Simulation summary

At the DFT-PBEsol level, polar orthorhombic HfO2 (No. 29) with La on 12.5% of cation sites, filling adjacent cation planes perpendicular to the b axis one after another, and compensating vacancies on 3.12% of O sites (σ = 0, Hf28La4O62 simulation cell, monodomain, direction 1 = longest axis, direction 3 = +P defined from the fluorite structure) (remark: not checked against measurements) shows a piezoelectric coefficient e33 of -1.44 C/m², a piezoelectric coefficient e31 of -1.16 C/m², a piezoelectric coefficient e32 of -1.47 C/m², a piezoelectric coefficient e15 of -0.15 C/m² and a piezoelectric coefficient e24 of 0.49 C/m².
At the r2SCAN ΔSCF on r2SCAN+rVV10 geometries level, an O atom (in OS; bonded to S, and to Ta of the surface) of reacted SOCl2 (split into OS (on Ta) and 2 × Cl (on Ta)) on bare cubic TaN(100), distorted (coverage 0.65 per nm²) (remark: not checked against measurements; the thin slab distorts; the surface is metastable, as it has a lower form; the slab is probably too thin, so it may be 0.4 eV off; other products may be lower) shows an O 1s binding energy shift relative to O bonded to S in gas-phase SOCl2 (work function of the adsorbate-free surface added) of -5.08 eV, an O 1s BE shift, initial-state part (adsorbate-free surface WF added, reference: O bonded to S in gas-phase SOCl2) of -1.82 eV and an electronic relaxation part of the work-function-corrected oxygen 1s XPS shift vs. O attached to S in SOCl2 vapour (Φ of the adsorbate-free surface added) of -3.26 eV.
According to PBEsol ΔSCF on r2SCAN+rVV10 geometries, a C atom (bonded to H and 2 C, and to W of the surface; C-C 1.44 to 1.45 Å, C-surface W 2.52 Å; one of 2 alike) of intact adsorbed benzaldehyde on clean W(110) (adsorbed at an areal density of 0.88/nm²) (remark: its lab check passed, but had no case like this) has a BE(C 1s) relative to the Fermi edge with single-line experimental calibration of 284.80 eV.
According to binary-encounter-Bethe (BEB) theory on Hartree-Fock orbitals with an ωB97M-V threshold, gaseous Cr(CO)5(OH2) (name: aquapentacarbonylchromium) (remark: not checked against measurements; its ionization threshold is unsure) has a k_ion (Maxwellian electrons, k_BT = 2 eV) of 7.8e-16 m³/s, a k_ion (Maxwellian electrons, k_BT = 3 eV) of 4.1e-15 m³/s, a k_ion (Maxwellian electrons, k_BT = 5 eV) of 2.1e-14 m³/s and a k_ion (Maxwellian electrons, k_BT = 10 eV) of 1.1e-13 m³/s.
At the rev-vdW-DF2 level, a single Zr-for-Ru substitution in the terminating Al/Ru plane of RuAl(110) (remark: this method missed its lab check on pure metals) shows a substitution energy of Zr for Ru relative to bulk Zr and bulk Ru of -0.77 eV and an E_seg (vs. equivalent site 4.2 Å deep, negative when this site is preferred) of -1.09 eV.
According to DFT-HSE06, Sc on Al's site next to Y on Al's site in wurtzite AlN [P63mc] (in its lowest form at each charge) (remark: not checked against measurements) has a P_min (q = -1, E_F at VBM), lowest principal value of the elastic dipole tensor P_ij (P > 0 for expansion) of 20.4 eV, a P_2 (principal elastic dipole components ordered P_1 ≤ P_2 ≤ P_3, positive = expansive), q = -1, E_F = E_VBM of 33.1 eV and a largest eigenvalue of the defect force-dipole tensor at charge -1, with the Fermi level at the valence band edge (positive when the defect expands the lattice) of 36.0 eV.
At the DFT-r2SCAN level, He_i diffusion in cubic AlSc [Pm-3m] (highest saddle point along the three-dimensional migration path, He adjacent to 1 Sc and 1 Al) shows a Bader charge on He of -0.17 e and a QTAIM atomic basin volume of He of 5.2 Å^3.
At the binary-encounter-Bethe (BEB) theory on G0W0 levels//ωB97X-D3(BJ) level, gaseous SiF2(NHtBu) (name: (tert-butylamido)difluorosilicon) (remark: not checked against measurements) shows a 10 eV total electron ionisation (EI) cross-section of 0.124 Å², a 12 eV total electron ionisation (EI) cross-section of 0.485 Å², a 15 eV total electron ionisation (EI) cross-section of 1.69 Å², a 20 eV total electron ionisation (EI) cross-section of 5.33 Å², a 30 eV total electron ionisation (EI) cross-section of 11.3 Å² and a 50 eV total electron ionisation (EI) cross-section of 16.6 Å².
At the B3LYP-D4/C-PCM level, OH⁻-induced splitting of SiH(GeH3)(SiH3)-GeH3 (SiGe model cluster) at its Si–Ge bond under aqueous conditions (3 added explicit waters, c(etchant) = 1 mol/L, along the associative path) (remark: this method missed its lab check; ωB97M-V's barriers for Ge and SiGe are far above those from measured etch rates) shows a Gibbs energy change at 25 °C on going from the structure at the foot of the ωB97M-V barrier to the one at its top of 63.8 kJ mol⁻¹.
According to HSE06 ΔSCF, a Hf atom (bonded to 7 O at 1.99 to 2.43 Å; 4.0 Å from the defect's centre; 0.4 Å into the amorphous HfO2 from the interface) at a Ga vacancy with added 2 H (charge +2; spin moment 1 μB; 2.3 Å into the amorphous InGaZnO4 from the interface) in a stack of non-crystalline HfO2 layer over a non-crystalline InGaZnO4 underlayer (remark: atoms' shifts narrowly missed their lab check; one small model of the interface; the mean of any spin-split line; includes a wider rearrangement of the stack; atoms move off their sites; the frozen core made Hf's shifts 21% too large in test molecules) has a Hf 4f XPS peak shift toward higher binding energy from the average position inside the amorphous HfO2 before the defect is introduced of 0.72 eV.
At the PBEsol on HSE06 geometries level, Sn on Hf's site next to Sr on Hf's site in monoclinic HfO2 [P21/c] (charge -1, spin 1/2, about C1 symmetry, nucleus: Hf with 7 O at 2.03 to 2.29 Å, 2.14 Å from the atom with the most spin) (remark: this charge is never the stable one) shows an integrated spin magnetization in the atom's Voronoi volume of 0.002 electrons.
At the DFT-PBEsol level, F diffusion along the coincidence interface of Mo(110) with Ti-terminated TiN(111) (matched at 14:13 surface cells, rotated by 0.8°, TiN strained by 0.2% and -2.7%) (remark: the same calculation in r2SCAN missed its lab check; an idealized interface) shows a substitutional F energy relative to the most stable F site there of 1.20 eV and an energy of F in the interstitial position above its ground-state configuration there of 0.00 eV.
According to HSE06 ΔSCF, an O atom (bonded to 2 Ge at 1.74 to 1.77 Å with an angle of 129°; 4.2 Å from the defect's centre; at the interface) at a Ge dangling bond (backed by three Ge) (charge -1; 1.1 Å into the Ge from the interface) in a stack of GeO2 on (001)-oriented Ge (remark: atoms' shifts narrowly missed their lab check; one small model of the interface) has an O 1s XPS peak shift toward higher binding energy from the average position inside the amorphous GeO2 before the defect is introduced of -1.01 eV.
At the PBEsol ΔSCF on r2SCAN+rVV10 geometries level, a surface Zn atom (bonded to 3 O, and to C of the adsorbate; 1.0 Å below the adsorbate-free surface's top heavy atom) beside reacted AlEt3 (split into C4H10Al (on O) and C2H5 (on Zn)) on hydroxylated wurtzite ZnO(0001) (5.6 bridging OH/nm²) (adsorbed at an areal density of 0.92/nm²) (remark: its lab check passed, but had no case like this; the slab has an unscreened polarization field; the slab's own field lowers the top's lines by roughly 0.2 eV against the substrate's; other products may be lower) shows a Zn 2p3/2 BE shift from the substrate signal of -0.31 eV.
At the PBEsol ΔSCF on r2SCAN geometries level, an Y dopant on a Hf site paired with a Ta dopant on a Hf site in ordered Hf0.5Zr0.5O2 [Pc] (polar orthorhombic phase, Hf and Zr in alternate (001) planes, charge 0, atom: Y with 7 O at 2.15 to 2.35 Å, part of the defect) (remark: such values missed their lab check, which had only other elements) shows an Y 3d BE shift referenced to the yttrium-on-hafnium defect with charge -1 of 0.22 eV.
At the DFT-HSE06 level, Mg on Si's site next to Si on C's site in 4H-SiC [P63mc] (4H polytype, charge +3, spin 1/2, on the quasi-cubic site of C and the quasi-cubic site of Si, about Cs symmetry, nucleus: C with 4 Si at 1.91 to 1.93 Å and 1 Mg at 2.52 Å, 1.91 Å from the atom with the most spin, mean of 2 alike) shows a smallest-magnitude principal component of the carbon-13 HFC tensor of 14.4 MHz, an A(¹³C) principal value (second largest in magnitude) of 14.7 MHz, a principal ¹³C hyperfine coupling constant of largest magnitude of 24.9 MHz and a core-polarization correction to the ¹³C Fermi-contact hyperfine coupling of -2.95 MHz.
According to DFT-HSE06, Ar at an interstitial site in tetragonal TiBaO3 [P4mm] (remark: the perfect host is probably unstable at 0 K; the guest may have taken a host atom's site) has a d_NN(Ar–O) at q = +2 of 2.32 Å and a d_NN(Ar–O) at q = 0 of 2.45 Å.
According to RPBE//rev-vdW-DF2, C adlayer on θ-CuAl2(101) (Al/Cu termination) (in-plane cell area 1.41 nm²) (remark: not checked against measurements; the surface itself rearranges; may be far too high, as forms that rebuild the surface were set aside) has an average formation energy per adsorbed species at 8.5 per square nanometre, relative to CH4 and H2 in the gas phase of 2.41 eV.
According to DFT-HSE06, a missing Si atom near the interface of pseudomorphic Si on Si0.75Ge0.25(001) (site with 4 bonded Si neighbours, 2.0 Å into Si from interface 1) (remark: one site in one model; shallow levels aren't counted; a nearby site is lower; a lower state of another sort isn't counted) has a preferred charge state in the p-type limit (Fermi level at the Si0.75Ge0.25 VBM) of 0.00 e and a charge state with the lowest formation energy for E_F at the CBM of Si0.75Ge0.25 of -2 e.
At the PBEsol on rescaled r2SCAN geometries level, a self-supporting film (orientation (112), thickness 0.66 nm) of tetragonal NbP [I41md] (6 atomic layers thick, inequivalent surfaces, Nb-terminated top covered by an ordered nitrogen overlayer at 3.4 atoms nm⁻²) (remark: not checked against measurements) shows a surface binding energy per adsorbed N atom with respect to ½ N2 (negative if favourable, not ZPE-corrected) of -1.14 eV.
At the DFT-HSE06 level, Bi on Ca's site in CaF2 [Fm-3m] (remark: spin-orbit coupling matters here, and is left out; the host's gap may be too narrow) shows a (-/+) transition level above the valence band of 7.11 eV, a (-/+) transition level below the conduction band of 2.33 eV, a (2-/-) double acceptor level above the valence band of 7.53 eV, a (2-/-) double acceptor level below the conduction band of 1.92 eV, a (3-/2-) triple acceptor level above the valence band of 8.10 eV and a (3-/2-) triple acceptor level below the conduction band of 1.34 eV.
According to DFT-PBEsol, the band of the C-C stretch of CH3 bonded to C (mixed with the rock of CH3 bonded to C; the higher in wavenumber of 2 such; 2 modes per cell) at the reacting site after the step O-H* + SiMe3(NEt2) → O-SiMe2(NEt2)* + CH4 on amorphous SiO2 with 4.1 OH/nm² (in-plane cell area of 1.5 nm²) (remark: one small patch, and a learned potential made the glass; the product may have lower forms) has a mean bond length ⟨r⟩ of the stretching bonds of 1.520 Å.
At the LAK ΔSCF on r2SCAN geometries level, a Ga atom (neighbours O at 1.81, 1.83 and 1.83 Å; H at 1.62 Å; nearest metal Ga at 2.93 Å; 1.62 Å from the defect) at an O vacancy holding one H (charge +1; as H on metal; the missing O was bonded to 3 Ga; nearest metals Ga at 1.6 Å, Ga at 1.9 Å, Ga at 2.3 Å, Ga at 3.2 Å and Ga at 3.6 Å) in amorphous ternary oxide containing gallium and zinc in a mole ratio of 5 to 1 (remark: not checked against measurements; a learned potential made the glass; includes a lasting rearrangement of the glass; without the cell's charged background, about 0.2 eV higher per unit of positive charge) shows a gallium 2p core-level binding energy minus its mean value in the film without defects of 0.05 eV.
At the PBEsol ΔSCF on r2SCAN+rVV10 geometries level, a Co atom (bonded to 4 C, and to 2 Ir of the surface) of intact adsorbed dicobalt hexacarbonyl tert-butylacetylene on clean Ir(111) (adsorbed at an areal density of 0.63/nm²) (remark: not checked against measurements; partly dissociated, with a bond stretched by over 18%; at best metastable, as a reacted form is lower; less sure for a transition metal in a compound) shows a core-level Co 2p3/2 binding-energy shift (relative to Co bonded to 5 C and Co in gaseous CCTBA, after adding the adsorbate-free surface's work function) of -2.34 eV.
According to DFT-HSE06, a Si atom (bonded to 4 N at 1.68 to 1.96 Å; 2.4 Å from the defect's centre; 4.9 Å into the amorphous Si3N4 from the interface at the Ga face (0001) of GaN) at an N vacancy (charge +3; 3.7 Å into the amorphous Si3N4 from the interface at the Ga face (0001) of GaN) in a stack of Si3N4/GaN (polar faces) (remark: one small model of the interface; includes a wider rearrangement of the stack; a bond of the stack has broken; a lower structure may be missing) has an IAO partial charge on Si in the ground state of 1.51 e.
At the HSE06 on r2SCAN geometries level, an In atom (with a share of the trapped electrons; neighbours O at 2.12, 2.22 and 2.26 Å; nearest metal Zn at 3.05 Å; 1.47 Å from the defect) at an O vacancy with one H 2.8 Å away (charge -1; as H on metal; the missing O was bonded to 2 In, 1 Ga and 1 Zn; the metals nearest to the vacant site are In at 1.5 Å, In at 2.1 Å, Zn at 2.2 Å, Ga at 2.2 Å and Ga at 3.4 Å) in amorphous In-Ga-Zn oxide (In:Ga:Zn = 3:1:2) (remark: such values missed their lab check, which had only other elements; a learned potential made the glass; metals trap two of the electrons, and in HSE06 such forms are almost never as stable as charge +1) shows a ¹¹⁵In NQCC (C_Q) of -314 MHz and an electric field gradient asymmetry parameter of 0.51.
At the harmonic transition-state theory on rev-vdW-DF2 level, the decomposition of surface-bound HCHO to surface-bound CH2 and O on Mo(110) with 4.5 coadsorbed N(CH3)2 per nm² (in-plane cell area 1.12 nm²) (remark: this method missed its lab check on clean surfaces' barriers; the layer rearranges into a higher form than its reference, and a lower one may exist; any barrier to entering the layer is left out) shows a log10 of the probability of reaction per impinging gas molecule at 300 °C, provided the layer does not block it of 0.0.
According to r2SCAN molecular dynamics, the recoil ejection of Cl from the surface of hydrogen-terminated Si0.5Ge0.5 (100)-(2×1) with singly capped dimer atoms, modified by adding 4.9 × 10¹⁴ cm⁻² of HCl (kick along the outward normal to the Cl atom, which has 1 Cl-Si bond to the surface and is outermost, 1.22 nm² cell at 0 K, one trajectory after a recoil of 4.294 eV, the departing fragment being the kicked atoms with any ligands that hung on them, less any that have broken away) has a drag-back force on the escaping fragment at 10.64 fs of 2.02 eV/Å, a drag-back force on the escaping fragment at 23.37 fs of 2.51 eV/Å, a drag-back force on the escaping fragment at 38.77 fs of 2.66 eV/Å, a drag-back force on the escaping fragment at 80.57 fs of -1.61 eV/Å and a drag-back force on the escaping fragment at 131.17 fs of 1.22 eV/Å.
According to PBEsol on r2SCAN geometries, Sb diffusion by exchange with a vacancy in hexagonal TaSi2 [P6222] (replacing silicon, with a silicon-site vacancy as its partner) (remark: not checked against measurements) has a binding energy of the solute–vacancy pair (positive values mean binding) of 0.70 eV.
According to DFT-PBEsol, a single Sn adatom on Si(111), with one F on each top Si atom (remark: the same calculation in r2SCAN+rVV10 missed its lab check on metal adatoms; the adatom is metastable, as it's lower once it enters or rearranges the surface; an idealized termination) has an adatom adsorption energy E_ads (gas-phase atom as zero, negative if bound) of -1.295 eV.
According to ωB97M-V//ωB97X-D3(BJ), the gas-phase abstraction pathway from SiH(CH3)3 + Cl to SiH(CH2)(CH3)2 + HCl (remark: this method missed its lab check on activation energies; the saddle lies below the separated products) has an enthalpy of activation at 298 K (doublet pathway, from separated reactants) of -13.4 kJ mol⁻¹.
According to DFT-r2SCAN, a Zn atom (with a share of the trapped electrons; neighbours O at 2.00, 2.08 and 2.24 Å; nearest metal Zn at 2.42 Å; 2.84 Å from the defect) at an O vacancy holding one H (charge -1; as H on metal; the missing O was bonded to 1 Ga and 2 Zn; nearest metals Ga at 1.7 Å, Zn at 2.0 Å, Zn at 2.3 Å, Zn at 2.8 Å and Ga at 3.6 Å) in amorphous Ga-Zn oxide (Ga:Zn = 1:1) (remark: not checked against measurements; a learned potential made the glass; it may ionize in a larger cell; metals trap two of the electrons; without the cell's charged background, about 0.2 eV higher per unit of positive charge; with the core hole its sign may differ) has a Zn 1s binding energy shift in the initial-state approximation, relative to the Zn mean in the pristine film of 0.36 eV and a defect-induced initial-state shift in the Zn 1s binding energy of the same atom of 0.25 eV.